Simulation summary

| crystal | space group | case | theory | remark | result |
|---|---|---|---|---|---|
| potassium triniobate | Cmcm, orthorhombic | F_O, site 8f at 0 0.43 0.56 | r²SCAN with HSE06 band edges | further charges may be stable | (+1/0) donor level below the conduction band 0.34 eV |
| Nb2P4O15 | P21, monoclinic | F_O, site 2a at 0.16 0.21 0.32 | r²SCAN with HSE06 band edges | further charges may be stable | (+1/0) donor level below the conduction band 1.26 eV |
| NiAs-type barium monoxide | P63/mmc, hexagonal | V_O | r²SCAN with HSE06 band edges | further charges may be stable | (+2/+1) double donor level below the conduction band 1.50 eV; (+1/0) donor level below the conduction band 0.32 eV |
| BaGa4O7 | Pmn21 | Cl on O's site, site 4b at 0.13 0.72 0.86 | r²SCAN with HSE06 band edges | further charges may be stable | (+1/-1) transition level below the conduction band 0.03 eV |
| Ba2TmNbO6 | Fm-3m | F on O's site | r²SCAN with HSE06 band edges | further charges may be stable; 4f levels left out | (+1/0) donor level below the conduction band 0.46 eV |
| BaZn2(AsO4)2 | P21/c, monoclinic | Cr_Zn, site 4e at 0.08 0.69 0.06 | r²SCAN with HSE06 band edges | further charges may be stable | (0/-1) acceptor level below the conduction band 0.99 eV |
| double perovskite calcium magnesium tungstate | - | V_O, site 4e at 0.26 0.72 0.45 | DD-RSH-CAM | further charges may be stable | (+1/0) donor level below the conduction band 1.31 eV |
| In2MoO6 | P42/mnm | V on In's site | r²SCAN with HSE06 band edges | further charges may be stable; Its formation energy is below zero at every Fermi level, so either the crystal takes up this defect in bulk, or a competing phase that would limit it isn't listed | (+2/+1) double donor level below the conduction band 0.16 eV |